Computed values

TPSS predicts that orthorhombic HfTa2W3 [No. 38] (in the unit cell of TiTa2W3) has a density of states within about 0.2 eV of the Fermi level of 0.858 states/eV per atom.